{"formula": "Mo3VO8", "sg": "Pmm2", "xc": "r2SCAN", "remark": "doubtful: it includes the strain energy of another functional's geometry", "formation energy [eV per atom]": -1.99}
{"formula": "W2V2STe7", "sg": "P3m1", "xc": "LDA", "density of states within about 0.4 eV of the Fermi level [states/eV per atom]": 0.464, "spin polarisation near the Fermi level [%]": -5.18, "largest spin moment on one atom [μB]": 0.700}